Calculated properties

* O vacancy with 2 neighboring O replaced by 2 N, near the a-HfO2/a-In2O3 interface, at a depth of 1.0 Å in amorphous HfO2 from interface 1: TASK (remark: one site in one model; shallow levels aren't counted; involves a charge at which two N have bonded as N2 or its anion; the defect moves or rebonds away from this site; includes a wider rearrangement of the stack; its depth differs with its charge) stable charge state at the VBM of amorphous In2O3 6 e, q(EF = E_CBM), a-In2O3 2 e